Computed values

r²SCAN+rVV10 run on Tl3MgCdTa3O14 (R-3m) finished: density = 9.04 g cm⁻³, signed distance to the hull of all other phases (positive above) = 47 meV atom⁻¹, atomization energy per atom = 5.59 eV/atom
r²SCAN run on CuMgBe2AlO5 (R3m) finished: density = 4.06 g cm⁻³, signed distance to the hull of all other phases (positive above) = 110 meV atom⁻¹, atomization energy per atom = 5.69 eV/atom
r²SCAN+rVV10 run on strontium selenite (Pnma) finished: density = 4.76 g cm⁻³, signed distance to the hull of all other phases (positive above) = -134 meV atom⁻¹, atomization energy per atom = 4.75 eV/atom
r²SCAN0 run on strontium yttrium copper fluoride Sr3Y8CuF32 (Pm) finished: density = 4.67 g cm⁻³, signed distance to the hull of all other phases (positive above) = 57 meV atom⁻¹